DFT results

amorphous phase of In-Ga-Zn-O with 4:2:3 cation stoichiometry, O atom (neighbours Ga at 1.89 Å (which has 4 O), Zn at 1.97 Å (4 O), In at 2.13 Å (5 O), In at 2.21 Å (5 O); 2.91 Å from the defect) at an O vacancy (charge +2; the missing O was bonded to 1 In, 1 Ga and 2 Zn; nearest metals Zn at 2.1 Å, In at 2.5 Å, Ga at 2.6 Å, Zn at 2.7 Å and Zn at 3.5 Å), 1 eV broadening, energy scale calibrated to ZnO's measured peak
functional: LAK with a full core hole on r²SCAN geometries
remark: not checked against measurements; a learned potential made the glass; includes a lasting rearrangement of the glass
X-ray absorption cross section at the single peak of the oxygen K edge: 1.24 Mb

OH-terminated amorphous InGaZnO4 (6.9 OH nm⁻²), band of the antisymmetric Ga-O stretch of OH bonded to Ga and W (mixed with the skeletal bend at W bonded to four F and three O; symmetric W-O stretch of OH bonded to Ga and W; one mode per cell) at the reacting site after the step O-WF5* + H2O → O-WF4(OH)* + HF (earlier: WF6 binds at O-H and loses F as HF), 1.2 nm² cell
functional: rev-vdW-DF2
remark: one small patch, and a learned potential made the glass; the product may have lower forms
average length of the stretching bonds: 1.969 Å

hydroxylated wurtzite ZnO(0001), with 5.6 bridging OH per nm², ordered monolayer of the silanetriol C6H8O3Si (O-H* + R-Si(OH)3 → O-Si(OH)2R* + H2O, R = phenyl), 3.7 molecules per nm², 2 per cell
functional: rev-vdW-DF2
remark: the polar slab has an unscreened field; the silanes aren't cross-linked; protons moved, so the layer isn't quite the equation's product; includes a rearrangement of the surface
average number of bonds to the surface: 2.5 per molecule
mean bonding distance between silicon in the molecule and oxygen in the surface: 1.62 Å
mean bonding distance between oxygen in the molecule and zinc in the surface: 2.05 Å

bare monoclinic HfO2(-111), F atom (bonded to C; one of 3 alike) of intact adsorbed CF3COOH, coverage 0.76 per nm²
functional: r²SCAN+rVV10
remark: at best metastable, as a reacted form is lower; a bond of the surface opens
bonded F–C distance: 1.34 Å
vertical distance above the highest heavy atom of the adsorbate-free surface: 2.6 Å